DFT results

At the r2SCAN+rVV10 level, the reaction Ga-O + H2O → Ga-OH + H-O of one molecule with one Ga-O bond in amorphous InGaZnO4 (at one 1.84 Å bond picked as typical, with the attacked Ga bonded to 4 O, and the leaving O to 2 Ga and 1 Zn at angles of 115° and 122° to the bond) (remark: a learned potential made the glass; other bonds change too) shows a ΔE_ZPE (free gas + empty glass → pre-reactive complex) of 0.08 eV.
At the r2SCAN+rVV10 level, the reaction Ge-Ge + H2 → Ge-H + H-Ge of one molecule with one Ge-Ge bond in vitreous GeSe (at one 2.5 Å bond picked for a low product, with the attacked Ge bonded to 3 Se and 1 Ge, and the leaving Ge to 4 Ge at angles of 82°, 107° and 112° to the bond) (remark: a learned potential made the glass) shows a ΔE_ZPE (free gas + empty glass → pre-reactive complex) of 0.10 eV, a ZPE correction to the TS energy (relative to the gas-phase molecule and the empty glass) of 0.06 eV and a ZPE(products) − ZPE(free reactant molecule) − ZPE(empty glass) of 0.13 eV.
According to r2SCAN+rVV10, the reaction Si-O + NH3 → Si-NH2 + H-O of one molecule with one Si-O bond in amorphous La2Si2O7 (at one 1.61 Å bond picked as typical, with the attacked Si bonded to 4 O, and the leaving O to 1 Si and 2 La at angles of 95° and 139° to the bond) (remark: a learned potential made the glass; other bonds change too) has a ΔE_ZPE (free gas + empty glass → pre-reactive complex) of 0.16 eV.
According to r2SCAN+rVV10, the reaction Si-N + HBr → Si-Br + H-N of one molecule with one Si-N bond in amorphous SiOCN with 11 at.% H (Si40O40N18C10H14 model) (one site selected as typical, initial bond length 1.73 Å, attacked Si linked to 3 O and 1 N, leaving-group N to 3 Si at 115° and 122° to the bond being broken) (remark: the glass is a bond-switching model) has a ΔE_ZPE (free gas + empty glass → pre-reactive complex) of 0.05 eV and a ZPE(products) − ZPE(free reactant molecule) − ZPE(empty glass) of 0.16 eV.